formula & symmetry & case & functional & result \\
\hline
CoEu$_2$Mn$_2$Si$_5$ & Ibam, no. 72 & - & PBE+U & total magnetic moment per atom 1.01 Bohr magnetons per atom \\
MoReS$_4$ & - & freestanding sheet, in-plane strain: +3%, biaxial & r2SCAN+SOC & WF 4.56 eV \\